Simulation summary

BOS2Sc (Cc) | r2SCAN meta-GGA | cell volume per atom 14.9 Å^3/atom